First-principles data

formula; symmetry; system; method; result
In3GaAl2N6; Cm, No. 8; +1.2% biaxial strain parallel to (001); MACE-MPA-0 (machine-learned potential); "E_strain 2.670 meV/atom; avg. in-plane stress (+ = tension) 2.657 GPa"
ordered ZnS0.4Se0.6; I-4m2, No. 119; +0.5% biaxial strain parallel to (100); PET-OMAD-S (machine-learned potential); "E_strain 0.417 meV/atom; avg. in-plane stress (+ = tension) 0.632 GPa"
stishovite (SiO2); P42/mnm; +2.4% uniaxial strain along [110], other dimensions held; PBE; "E_strain 7.094 meV/atom; σ (uniaxial, tension positive) 11.91 GPa"
CdZnO2; P3m1; +1.5% biaxial strain in the (10-10) plane; r²SCAN; "E_strain 2.927 meV/atom; avg. in-plane stress (+ = tension) 2.273 GPa"
TaW3Ag; Cm; +2% uniaxial strain along [001]; PBEsol; "E_strain 6.718 meV/atom; σ (uniaxial, tension positive) 6.443 GPa"
ordered WS0.5Se1.5; C2/m, No. 12; +1% biaxial strain parallel to (100); PBE+D3(BJ); "E_strain 2.722 meV/atom; avg. in-plane stress (+ = tension) 2.400 GPa"
Ni; Fm-3m; -0.75% biaxial strain in the (001) plane; MEAM (force field); "E_strain 0.945 meV/atom; avg. in-plane stress (+ = tension) -1.877 GPa"
zinc silicon nitride (ZnSiN2); R3m, No. 160; uniaxial [11-20] strain of -0.75%; PBEsol; "E_strain 0.504 meV/atom; σ (uniaxial, tension positive) -1.960 GPa"
ordered In0.25Ga0.5Al0.25Sb; R3m, No. 160; uniaxial [0001] strain of +3%; r²SCAN; "E_strain 7.807 meV/atom; σ (uniaxial, tension positive) 2.715 GPa"
ZrWGa6; C2/m, No. 12; +1% biaxial strain parallel to (010); MACE-MPA-0 (machine-learned potential); "E_strain 1.469 meV/atom; avg. in-plane stress (+ = tension) 1.432 GPa"
Cu3AsS4; Pmn21; +0.8% biaxial strain in the (001) plane; PBE; "E_strain 0.981 meV/atom; avg. in-plane stress (+ = tension) 1.163 GPa"
cubic Mn3Ga; Fm-3m; +4.5% uniaxial strain along [110], other dimensions held; MACE-MPA-0 (machine-learned potential); "E_strain 19.35 meV/atom; σ (uniaxial, tension positive) 10.69 GPa"
niobium(IV) oxide (NbO2); I41/a, No. 88; -1.5% biaxial strain parallel to (001); MACE-MPA-0 (machine-learned potential); "E_strain 4.541 meV/atom; avg. in-plane stress (+ = tension) -3.949 GPa"
CdZn5O6; P3m1, No. 156; +1% equibiaxial strain in (0001), other strain components zero; PBE; "E_strain 1.852 meV/atom; avg. in-plane stress (+ = tension) 2.506 GPa"
ordered Ge0.3Si0.7; Cm, No. 8; +2% equibiaxial strain in (100), other strain components zero; Tersoff (force field); "E_strain 11.04 meV/atom; avg. in-plane stress (+ = tension) 4.082 GPa"
AuAg9InSn; P4mm, No. 99; uniaxial [001] strain of -2%; PET-OMAD-S (machine-learned potential); "E_strain 1.328 meV/atom; σ (uniaxial, tension positive) -1.196 GPa"